Computed values

When CBr2S4 (space group Pna21) is calculated with rVV10, the ΔHf is -0.10 eV per atom.